WC predicts that Tl2InSbS4 (I-42m) (remark: doubtful: it includes the strain energy of another functional's geometry) has a Tl3SbS4–In3SbS4 mixing energy (I-43m endmembers as reference) of 1.452 meV atom⁻¹.